Computed values

r²SCANh predicts that a neutral Sn monovacancy in AsLiSn in R-3m, #166 (24-atom simulation cell) (remark: doubtful: the step to a band edge, which was taken from another method's bands, may not hold here) has a calculated HOMO-LUMO energy gap ΔEHL of 0.000 eV.
HISS predicts that Al2Br8Ti in C2/c, #15 has a calculated HOMO-LUMO energy gap ΔEHL of 4.066 eV and a largest local spin magnetic moment μ_spin of 1.737 Bohr magnetons.
DFT-PBEsol gives Sr substituting for Ca in CaCoF5 in C2/c (1 in 4) (remark: not the ground state) a calculated HOMO-LUMO energy gap ΔEHL of 0.199 eV.
hybrid DFT (HSE06) predicts that a neutral H interstitial defect in Hf4O in R-3, #148 (30-atom simulation cell) has a calculated HOMO-LUMO energy gap ΔEHL of 0.000 eV.
hybrid DFT (HSE06) predicts that Sb incorporated on the Te sublattice (next to 6 Ge) in ordered Sn0.25Ge0.75S0.25Te0.75 in Pm, #6 (1 in every 12 substituted) has a calculated HOMO-LUMO energy gap ΔEHL of 0.000 eV.
DFT-PBEsol predicts that P substituting for Se (site 3 of 5) in Cd7ZnSe5Te3 in P3m1 (1 in 15) has a calculated HOMO-LUMO energy gap ΔEHL of 0.000 eV.
hybrid DFT (HSE06) gives Sb incorporated on the Te sublattice (site 6 of 7) in Cd5Mg2Te7 in R3m, #160 (1 in every 21 substituted) a calculated HOMO-LUMO energy gap ΔEHL of 0.000 eV.
r²SCAN+D3(BJ) predicts that a neutral Te monovacancy (next to 1 Hf and 2 Zr) in ordered Hf0.75Zr0.25S1.25Te0.75 in Pm, #6 (24-atom simulation cell) (remark: doubtful: the moment doesn't fit the electron count, so bands are partly filled on this k-mesh) has a calculated HOMO-LUMO energy gap ΔEHL of 0.000 eV.
HSE12s gives a neutral O monovacancy (next to 4 Ni and 2 Zn) in Ni4O5Zn in C2/m, #12 (30-atom simulation cell) (remark: not the ground state) a calculated HOMO-LUMO energy gap ΔEHL of 1.933 eV, a total spin magnetic moment of the cell of 24 Bohr magnetons and a largest local spin magnetic moment μ_spin of 1.806 Bohr magnetons.
DFT (LDA) predicts that a neutral S monovacancy (next to 1 Mn) in MnS6Te2 in C2/m, #12 (27-atom simulation cell) has a calculated HOMO-LUMO energy gap ΔEHL of 0.000 eV.
DFT-PBEsol gives a neutral As vacancy (site 2 of 2) in Ga2Al2PAs3 in Pmm2 (32-atom cell) a calculated HOMO-LUMO energy gap ΔEHL of 0.000 eV.
MS0 gives HgSSn in P-1, #2 a calculated HOMO-LUMO energy gap ΔEHL of 0.000 eV.
Hartree-Fock predicts that a neutral Ge monovacancy (site 3 of 7) in ordered Si0.5Ge0.5 in P1, #1 (28-atom simulation cell) (remark: doubtful: the run may have ended in a false, metastable or unconverged electronic or spin state) has a calculated HOMO-LUMO energy gap ΔEHL of 0.000 eV.
LDA+U predicts that Ru incorporated on the Ge sublattice in post-perovskite GeMgO3 (1 in every 6 substituted) has a calculated HOMO-LUMO energy gap ΔEHL of 0.130 eV.
GW (G0W0 from r²SCAN) gives N incorporated on the O sublattice (site 2 of 2) in CaO3Sn2 in Pnma, #62 (N doping level: 4.17%) a calculated HOMO-LUMO energy gap ΔEHL of 1.211 eV.
HSE06+D3(BJ) predicts that Lu incorporated on the Bi sublattice (3-fold site) in laitakarite (Bi4Se3) (1 in every 16 substituted) has a calculated HOMO-LUMO energy gap ΔEHL of 0.000 eV.